Computed values

| Crystal | Symmetry | Functional | Remark | Largest lasting moment of a d shell in the paramagnet [μB] | Largest instantaneous moment of a d shell [μB] |
|---|---|---|---|---|---|
| CoPbRhTi | #216 | PBEsol+DMFT | not the ground state | 1.238 | 1.659 |